Simulation summary

TiCl adsorbed on Al-terminated γ-TiAl(110) by r2SCAN+rVV10//rev-vdW-DF2 (remark: the same calculation in rev-vdW-DF2 missed its lab check; the energy of spin polarization is rev-vdW-DF2's; the slab's lower magnetic state isn't used) -> reaction energy of formation from solid titanium, gaseous HCl and gaseous H2 -1.76 eV
gaseous MoCl3(NMe2)2 by PBE0-D3(BJ) -> magnitude of the dipole moment 5.96 D, ε_HOMO -6.58 eV, calculated HOMO/LUMO gap, ΔEH-L 3.15 eV, zero-point energy (ZPE) 441.5 kJ mol⁻¹, S°(298 K) 540 J/(mol K), ω of the strongest IR band (harmonic) 3022 cm-1
amorphous indium gallium zinc oxide with an atomic ratio of In:Ga:Zn = 2:1:1, O atom (bonded to 3 In; 3.00 Å from the defect) at an O vacancy holding one H (charge -1; as H on metal; the missing O was bonded to 4 In; nearest metals In at 1.9 Å, In at 2.4 Å, In at 2.7 Å, In at 2.9 Å and In at 3.5 Å) by LAK on r2SCAN geometries (remark: such values missed their lab check; a learned potential made the glass; it may ionize in a larger cell; metals trap two of the electrons, and in HSE06 such forms are almost never as stable as charge +1) -> ¹⁷O quadrupolar coupling constant C_Q 3.93 MHz
amorphous In-Zn-O with In:Zn = 2:1, O atom (bonded to 3 In and 1 Zn; to 2 In and 2 Zn without the defect; 2.52 Å from the defect) at an O vacancy holding one H (charge -1; as H on metal; the missing O was bonded to 3 In and 1 Zn; nearest metals In at 1.8 Å, In at 2.0 Å, Zn at 2.1 Å, In at 3.2 Å and In at 3.4 Å) by HSE06 on r2SCAN geometries (remark: such values missed their lab check; a learned potential made the glass; it may ionize in a larger cell; metals trap two of the electrons, and in HSE06 such forms are almost never as stable as charge +1; includes a lasting rearrangement of the glass) -> ¹⁷O quadrupolar coupling constant C_Q 2.95 MHz
gas-phase dissociative electron attachment e⁻ + CH2=NH → CH2⁻ + NH, parent molecule: methanimine by B2GP-PLYP-D3(BJ)//ωB97X-D3(BJ) (remark: not checked against measurements) -> thermochemical threshold at 0 K 6.05 eV
clean C54 TiSi2(001) surface, F atom (bonded to Si; one of 2 alike) of intact adsorbed SiF4, θ = 0.64 nm⁻² by r2SCAN ΔSCF on r2SCAN+rVV10 geometries (remark: not checked against measurements; the thin slab distorts; the surface is metastable, as it has a lower form; a bond of the surface opens) -> BE(F 1s) + Φ(adsorbate-free surface) − BE(F 1s, F bonded to Si in SiF4 gas) -4.30 eV, initial-state component of the F 1s binding energy shift with respect to F bound to Si in gaseous SiF4, vacuum-referenced by adding the adsorbate-free surface's work function -1.71 eV, final-state contribution to the F 1s core-level shift relative to F bonded to Si in gas-phase SiF4, with the work function of the adsorbate-free surface added -2.59 eV
clean W(110) surface, reaction HfCp(NMe2)3 → C11H22HfN3* + H* (by C-H scission; HfCp(NMe2)3 = (cyclopentadienyl)tris(dimethylamido)hafnium) at a full inhibitor layer of acetic acid (bound by AcOH → C2H3O2* + ½ H2; 7.4 per nm²), less one molecule per cell,, simulation cell cross-section 1.48 nm² by optB88-vdW//r2SCAN+rVV10 (remark: not checked against measurements) -> apparent activation energy relative to the separated reactants 1.83 eV, activation barrier from the adsorbed state 2.50 eV, shift of the transition-state energy by the inhibitor, inhibited less uninhibited surface, each at its best site 4.35 eV
amorphous SiO2 bearing 4.1 silicon-bound CH3 groups per square nanometer, N atom (in a molecule with no bond to the surface; bonded to 2 C) of intact adsorbed 1,2,4-triazole, θ = 0.69 nm⁻² by r2SCAN+rVV10 (remark: one small patch, and a learned potential made the glass) -> length of the shortest nitrogen–carbon bond 1.32 Å, longest N–C bond length 1.36 Å, height z (z = 0 at the top heavy atom of the adsorbate-free surface) -1.5 Å
a-InGaZnO4 (low density, 5.24 g/cc), O atom (bonded to 3 Zn; 3.00 Å from the defect) at an O vacancy holding one H (charge -1; as H on metal; the missing O was bonded to 1 In and 2 Zn; nearest metals In at 1.7 Å, Zn at 1.8 Å, Zn at 1.9 Å, Zn at 2.5 Å and Zn at 3.2 Å) by LAK on r2SCAN geometries (remark: such values missed their lab check; a learned potential made the glass; metals trap two of the electrons, and in HSE06 such forms are almost never as stable as charge +1) -> ¹⁷O quadrupolar coupling constant C_Q 3.76 MHz
gaseous AlH(AsH3), name: (arsine)hydridoaluminium by binary-encounter-Bethe (BEB) theory on Hartree-Fock orbitals with an ωB97M-V threshold (remark: not checked against measurements) -> total electron-impact ionization cross section at 8 eV 0.275 Å², total electron-impact ionization cross section at 10 eV 1.31 Å², total electron-impact ionization cross section at 12 eV 2.42 Å², total electron-impact ionization cross section at 15 eV 3.98 Å², total electron-impact ionization cross section at 20 eV 6.53 Å², total electron-impact ionization cross section at 30 eV 9.10 Å²
clean (10-10)-oriented slab of wurtzite ZnO, reaction ZnCl2(PEt3)* + PEt3(g) → ZnCl2(PEt3)2* at a top Zn atom (originally bonded to 3 O), 1.34 nm^2 surface supercell by rev-vdW-DF2//r2SCAN+rVV10 (remark: not checked against measurements; a state may be metastable) -> reaction energy ΔE for taking up the ligand -1.13 eV
pair of neutral Ge and Re atoms in vacuum, lowest electronic state identified by scalar-relativistic r2SCAN -> energy of the highest occupied orbital at an internuclear distance of 1.4 Å -4.06 eV, energy of the highest occupied orbital at an internuclear distance of 1.5 Å -4.11 eV, energy of the highest occupied orbital at an internuclear distance of 1.6 Å -4.41 eV, energy of the highest occupied orbital at an internuclear distance of 1.8 Å -4.92 eV, energy of the highest occupied orbital at an internuclear distance of 2 Å -5.22 eV, energy of the highest occupied orbital at an internuclear distance of 2.2 Å -5.25 eV